Formula	System	Theory	Remark	Result
aqueous-phase rupture of the Si–O linkage in Si(OSiH₃)F₂-OSiH₃, a cluster mimicking SiO₂, by HF₂⁻ in the presence of NH₄⁺	extra explicit H2O: 3, etchant: 1 mol/L, preassociated, mechanism: associative	ωB97M-V/SMD//B3LYP-D4	this method missed its lab check	Gibbs energy barrier at 25 °C (largest rise from the reactants or any minimum reached first) 27.8 kJ/mol; log10 of the Eyring rate per bond in s⁻¹ (25 °C, 1 mol/L of preassociated etchant) 7.9
Si-O bond breaking by H2O, with assistance from H₃PO₄, in the water-solvated Si(OSiH₃)₂(OH)-OSiH₃ cluster model of SiO₂	associative alternative to the lowest reaction path identified, at 1 M etchant with 3 more explicit waters	PBE0-D3(BJ)/SMD//B3LYP-D4	this method missed its lab check	Gibbs energy barrier at 25 °C (largest rise from the reactants or any minimum reached first) 91.2 kJ/mol
aqueous oxidation of the Si-Si bond of Si(OH)-Si under the dimer of a nine-atom cage cut from Si(100) and capped with H (a cluster model of silicon) by HO2⁻	stepwise oxidative pathway, 1 M etchant, 3 added explicit waters	LC-ωPBE-D3(BJ)/SMD//B3LYP-D4	this method missed its lab check	Gibbs energy barrier at 25 °C (largest rise from the reactants or any minimum reached first) 58.1 kJ/mol; log10 of the Eyring rate per bond in s⁻¹ (25 °C, 1 mol/L of etchant) 2.6
B(OH)F-OSi(OH)₃ + OH⁻ reaction in water (B–O cleavage, borosilicate glass cluster model)	3 added explicit waters, c(etchant) = 1 mol/L, along the associative path	ωB97M-V/SMD//B3LYP-D4	this method missed its lab check	Gibbs energy barrier at 25 °C (largest rise from the reactants or any minimum reached first) 63.9 kJ/mol; log10 of the Eyring rate per bond in s⁻¹ (25 °C, 1 mol/L of etchant) 1.6
the aqueous cleavage of the Ga-Sb bond of GaCl2(H2O)-SbH2 (a cluster model of GaSb) by H3PO4	3 further explicit waters, etchant at 1 mol/L, direct path with no adduct	PBE0-D3(BJ)/SMD//B3LYP-D4	this method missed its lab check; a lower path may exist; the metal has fewer neighbors than in many solids, so may react far more easily than its film; the metal may hold too few waters; ωB97M-V's barriers on metals are below measured ones	Gibbs energy barrier at 25 °C (largest rise from the reactants or any minimum reached first, even off the path) 124.6 kJ/mol; log10 of the Eyring rate per bond in s⁻¹ (25 °C, 1 mol/L of etchant) -9.0
the aqueous oxidation of the Ge-H bond of GeH(GeH3)2-H (a cluster model of germanium) by H2O2	1 further explicit water, etchant at 1 mol/L, one-step oxidation	LC-ωPBE-D3(BJ)/SMD//B3LYP-D4	this method missed its lab check; B3LYP-D4 and ωB97M-V disagree, so the saddle may be misplaced; ωB97M-V's barriers for Ge and SiGe are far above those from measured etch rates	Gibbs energy barrier at 25 °C (largest rise from the reactants or any minimum reached first) 187.6 kJ/mol; log10 of the Eyring rate per bond in s⁻¹ (25 °C, 1 mol/L of etchant) -20.1
aqueous oxidation of the Si-H bond of Si(OSiH3)(SiH3)2-H (a cluster model of silicon's native oxide) by peracetic acid	extra explicit H2O: 3, etchant: 1 M, path: alternative to the lowest found, mechanism: one-step oxidation	PBE0-D3(BJ)/SMD//B3LYP-D4	this method missed its lab check	Gibbs energy barrier at 25 °C (largest rise from the reactants or any minimum reached first) 110.1 kJ/mol
the aqueous cleavage of the Si-Ge bond of SiH2(OH)-Ge(GeH3)3 (a cluster model of SiGe) by OH⁻	3 further explicit waters, etchant at 1 mol/L, associative path	r2SCAN-D4/SMD//B3LYP-D4	this method missed its lab check; ωB97M-V's barriers for Ge and SiGe are far above those from measured etch rates	Gibbs energy barrier at 25 °C (largest rise from the reactants or any minimum reached first) 53.9 kJ/mol; log10 of the Eyring rate per bond in s⁻¹ (25 °C, 1 mol/L of etchant) 3.4
the aqueous cleavage of the Ga-O bond of Ga(OH)2(H2O)-OZn(OH)(H2O)2 (a cluster model of an oxide of In, Ga, Zn or Sn, such as IGZO or ITO) by HF	3 further explicit waters, etchant at 1 mol/L, a path on which the metal first binds the new group	ωB97M-V/C-PCM//B3LYP-D4	this method missed its lab check; the metal has fewer neighbors than in many solids, so may react far more easily than its film; the metal may hold too few waters; ωB97M-V's barriers on metals are below measured ones; forms with a further bridge, which can be much lower, were left out	Gibbs energy barrier at 25 °C (largest rise from the reactants or any minimum reached first) 24.9 kJ/mol; log10 of the Eyring rate per bond in s⁻¹ (25 °C, 1 mol/L of etchant) 8.4
the aqueous cleavage of the Si-O bond of Si(OH)3-OCH3 (a cluster model of deposited SiO2) by HF2⁻	3 further explicit waters, etchant at 1 mol/L, associative path	r2SCAN-D4/SMD//B3LYP-D4	this method missed its lab check	Gibbs energy barrier at 25 °C (largest rise from the reactants or any minimum reached first) 40.7 kJ/mol; log10 of the Eyring rate per bond in s⁻¹ (25 °C, 1 mol/L of etchant) 5.7
reaction Si(OH)₂F-SiH₃ + HF (Si-Si cleavage, aqueous, Si cluster model)	3 added explicit waters, c(etchant) = 1 mol/L, along the associative path	r2SCAN-D4/SMD//B3LYP-D4	this method missed its lab check	Gibbs energy barrier at 25 °C (largest rise from the reactants or any minimum reached first) 76.5 kJ/mol; log10 of the Eyring rate per bond in s⁻¹ (25 °C, 1 mol/L of etchant) -0.6
the aqueous cleavage of the Si-O bond of SiF2-O in the ring SiF2O(SiH2O)2 (a cluster model of strained SiO2) by H3PO4	3 further explicit waters, etchant at 1 mol/L, an alternative to the lowest path found, associative path	r2SCAN-D4/SMD//B3LYP-D4	this method missed its lab check	Gibbs energy barrier at 25 °C (largest rise from the reactants or any minimum reached first) 37.7 kJ/mol
aqueous cleavage of the Si-O bond of SiF3-OSO2OH (a cluster model of SiO2 in sulfuric acid) by HF2⁻	associative alternative to the lowest reaction path identified, at 1 M etchant with 3 more explicit waters	PBE0-D3(BJ)/SMD//B3LYP-D4	this method missed its lab check; rough, as a constrained structure stands in for a saddle	Gibbs energy barrier at 25 °C (largest rise from the reactants or any minimum reached first) 28.0 kJ/mol
Si-Sn bond-breaking step in wet etching of SiGeSn (modeled by the Si(OH)₃-SnH₃ cluster) by liquid water	3 additional explicit water molecules, pure water, associative pathway, not the lowest one found	r2SCAN-D4/SMD//B3LYP-D4	this method missed its lab check	Gibbs energy barrier at 25 °C (largest rise from the reactants or any minimum reached first) 54.3 kJ/mol
breaking of the Si-O bond in a cluster model of SiO₂, Si(OH)₃-OSi(OH)₃, on reaction with OH⁻ in the aqueous phase	associative alternative to the lowest reaction path identified, at 1 M etchant with 6 more explicit waters	r2SCAN-D4/SMD//B3LYP-D4	this method missed its lab check	Gibbs energy barrier at 25 °C (largest rise from the reactants or any minimum reached first) 61.3 kJ/mol
Si–C cleavage reaction Si(OSiH₃)₃–CH₃ + 2 HF in water (cluster model of low-k OSG)	3 extra explicit H2O, [preassociated etchant] = 1 M, associative alternative to the lowest-energy path found	LC-ωPBE-D3(BJ)/SMD//B3LYP-D4	this method missed its lab check	Gibbs energy barrier at 25 °C (largest rise from the reactants or any minimum reached first) 185.2 kJ/mol
aqueous HF + H₃O⁺ etch step on SiN_x (cage cluster Si₄(NH)₆, Si-N bond broken at corner Si(OH)-NH, other corners H-passivated)	extra explicit H2O: 3, etchant: 1 mol/L, preassociated, pathway: direct, no adduct	ωB97M-V/SMD//B3LYP-D4	this method missed its lab check; ωB97M-V's Si-N barriers are far below those from measured etch rates	Gibbs energy barrier at 25 °C (largest rise from the reactants or any minimum reached first) 11.5 kJ/mol; log10 of the Eyring rate per bond in s⁻¹ (25 °C, 1 mol/L of preassociated etchant) 10.8
Si–N bond cleavage in the silicon nitride cluster model Si(NHSiH₃)₂F-NHSiH₃ by HF with HCl in aqueous solution	extra explicit H2O: 3, etchant: 1 mol/L, preassociated, mechanism: associative	ωB97M-V/C-PCM//B3LYP-D4	this method missed its lab check; ωB97M-V's Si-N barriers are far below those from measured etch rates	Gibbs energy barrier at 25 °C (largest rise from the reactants or any minimum reached first) 42.7 kJ/mol; log10 of the Eyring rate per bond in s⁻¹ (25 °C, 1 mol/L of preassociated etchant) 5.3
aqueous cleavage of the Si-H bond of SiH-H on an edge of a ten-atom cage cut from silicon and capped with H, as on a (100) face (a cluster model of silicon) by HF2⁻	3 added explicit waters, c(etchant) = 1 mol/L, along the associative path	ωB97M-V/C-PCM//B3LYP-D4	this method missed its lab check; a structure keeps a stray imaginary mode; the vibrations don't confirm a saddle; B3LYP-D4 and ωB97M-V disagree, so the saddle may be misplaced	Gibbs energy barrier at 25 °C (largest rise from the reactants or any minimum reached first) 103.8 kJ/mol; log10 of the Eyring rate per bond in s⁻¹ (25 °C, 1 mol/L of etchant) -5.4
aqueous cleavage of the Si-O bond of Si(CH3)3-OSi(OH)3 (a cluster model of a silylated oxide or low-k film) by NH2OH (by its O)	3 more waters included explicitly, 1 mol dm⁻³ etchant, proceeds directly with no adduct	r2SCAN-D4/SMD//B3LYP-D4	this method missed its lab check; a lower path may exist	Gibbs energy barrier at 25 °C (largest rise from the reactants or any minimum reached first) 116.7 kJ/mol; log10 of the Eyring rate per bond in s⁻¹ (25 °C, 1 mol/L of etchant) -7.6
aqueous cleavage of the Si-O bond of Si(OSiH3)2(SiH3)-OSiH3 (a cluster model of silicon's native oxide) by F⁻	3 added explicit waters, c(etchant) = 1 mol/L, along the associative path	r2SCAN-D4/SMD//B3LYP-D4	this method missed its lab check	Gibbs energy barrier at 25 °C (largest rise from the reactants or any minimum reached first) 63.8 kJ/mol; log10 of the Eyring rate per bond in s⁻¹ (25 °C, 1 mol/L of etchant) 1.6
Si–C bond cleavage by HF in the low-k organosilicate cluster model SiF₃-CH₃ in aqueous solution	3 added explicit waters, c(etchant) = 1 mol/L, along the associative path	LC-ωPBE-D3(BJ)/SMD//B3LYP-D4	this method missed its lab check	Gibbs energy barrier at 25 °C (largest rise from the reactants or any minimum reached first) 141.8 kJ/mol; log10 of the Eyring rate per bond in s⁻¹ (25 °C, 1 mol/L of etchant) -12.0
aqueous Si(OSiH₃)(OH)₂-OSiH₃ + HF + H₃O⁺ reaction (Si–O cleavage, SiO₂ cluster model)	3 extra explicit H2O, [preassociated etchant] = 1 M, associative alternative to the lowest-energy path found	r2SCAN-D4/SMD//B3LYP-D4	this method missed its lab check	Gibbs energy barrier at 25 °C (largest rise from the reactants or any minimum reached first) 66.1 kJ/mol
the aqueous cleavage of the Si-O bond of Si(CH3)-O at a corner of the cage Si4O6, whose other corners bear H (a cluster model of a low-k organosilicate) by water	3 further explicit waters, in pure water, an alternative to the lowest path found, associative path	ωB97M-V/SMD//B3LYP-D4	this method missed its lab check	Gibbs energy barrier at 25 °C (largest rise from the reactants or any minimum reached first) 93.9 kJ/mol